Computed values

Bi1 S1 Te1 [C2/m, monoclinic], (001) surface, 11.3 Å thick film by PBEsol → calculated Eg 0.4 eV